{"formula": "Al3Ga2N3P2", "sg": "R3m", "case": "under an applied pressure of 2.5 GPa", "xc": "r²SCAN", "remark": "without LO-TO splitting", "highest optical phonon frequency at Γ [1/cm]": 746}
{"formula": "ordered In0.6Ga0.4P0.6As0.4", "sg": "Imm2", "case": "(001) biaxial strain, ε∥ = +2%, ε⊥ = 0", "xc": "r²SCAN", "remark": "without LO-TO splitting", "highest optical phonon frequency at Γ [1/cm]": 329}
{"formula": "CuGa2Mo2Ni2Ru", "sg": "C222", "xc": "GGA-PBEsol", "remark": "without LO-TO splitting", "highest optical phonon frequency at Γ [1/cm]": 283}
{"formula": "rhombohedral Ba2BiO6Ta", "case": "+1% isotropic strain within the (10-10) plane", "xc": "GGA-PBEsol", "remark": "without LO-TO splitting", "highest optical phonon frequency at Γ [1/cm]": 755}
{"formula": "Ca3N2", "sg": "P63/mmc", "xc": "PET-OMAD-S (machine-learned potential)", "remark": "without LO-TO splitting", "highest optical phonon frequency at Γ [1/cm]": 507}
{"formula": "ordered Al2Hf0.5Ti0.5O5", "sg": "Amm2", "xc": "r²SCAN", "remark": "without LO-TO splitting", "highest optical phonon frequency at Γ [1/cm]": 878}
{"formula": "ordered Cd0.25Hg0.5Zn0.25S", "sg": "Cm", "case": "-1.5% strain along [100], no Poisson relaxation", "xc": "PET-OMat-S (machine-learned potential)", "remark": "without LO-TO splitting", "highest optical phonon frequency at Γ [1/cm]": 302}
{"formula": "Al2C2Nb", "sg": "R-3m", "xc": "GGA-PBEsol", "remark": "without LO-TO splitting", "highest optical phonon frequency at Γ [1/cm]": 617}
{"formula": "Cs3FBr2", "sg": "P-3m1", "xc": "GGA-PBEsol", "remark": "without LO-TO splitting", "highest optical phonon frequency at Γ [1/cm]": 166}
{"formula": "Sr2BiSbO6", "sg": "R-3", "case": "at 8 GPa", "xc": "r²SCAN", "remark": "without LO-TO splitting", "highest optical phonon frequency at Γ [1/cm]": 734}
{"formula": "PdZn2", "sg": "P-3m1", "xc": "HSE", "remark": "without LO-TO splitting", "highest optical phonon frequency at Γ [1/cm]": 195}
{"formula": "WSCl4 (tungsten sulfide tetrachloride)", "sg": "P-1", "case": "under an applied pressure of 1.5 GPa", "xc": "HSE06+D3(BJ)", "remark": "without LO-TO splitting", "highest optical phonon frequency at Γ [1/cm]": 596}
{"formula": "S2Se4Zr3", "sg": "R3", "case": "uniaxial [0001] strain of -2%", "xc": "GFN1-xTB (tight binding)", "remark": "doubtful: it relaxed to a cell whose proportions differ from the given one's by over 8%; without LO-TO splitting", "highest optical phonon frequency at Γ [1/cm]": 259}
{"formula": "AgGaSe4Zn2", "sg": "I-42m", "case": "+2.4% strain along [110], no Poisson relaxation", "xc": "Hartree-Fock", "remark": "without LO-TO splitting", "highest optical phonon frequency at Γ [1/cm]": 245}
{"formula": "AlF6La", "sg": "R-3", "xc": "r²SCAN", "remark": "without LO-TO splitting", "highest optical phonon frequency at Γ [1/cm]": 633}
{"formula": "Al2GeMgN4", "sg": "I-42m", "xc": "r²SCAN", "remark": "without LO-TO splitting", "highest optical phonon frequency at Γ [1/cm]": 735}